## Hf2Mo3Si4 (P2_1/c, No. 14), (010) surface plane, 10.0 Å thick film
HSEsol results
vacuum work function: 3.77 eV

## CrAl12 (Im-3, No. 204), (001) surface plane, 11.2 Å thick film
rVV10 results
vacuum work function: 4.11 eV